DFT results

formula  symmetry  theory  remark  total energy with respect to the P3m1 structure [meV/atom]
2H-SiC  P63mc  DFT (PBE)  doubtful: it includes the strain energy of another functional's geometry  2.78